Calculated properties

compound & space group & system & functional & remark & change in the rigid work of separation per Ge atom (from the pure crystal's) [eV] & peak traction (in rigid separation, estimated at r2SCAN's peak opening) [GPa] & relative change in the peak traction (from the pure crystal's, estimated at r2SCAN's peak opening) [%] \\
\hline
Si (elemental silicon) & #227 & cleavage along a (111) plane doped with Ge at Si sites, 1.95 Ge atoms/nm² (1 per 4 primitive surface cells), charge-neutral supercell, cleaved between atomic layers 2.36 Å apart & r2SCAN+rVV10 on r2SCAN geometries & not checked against measurements & -0.15 & 22.4 & -1.5 \\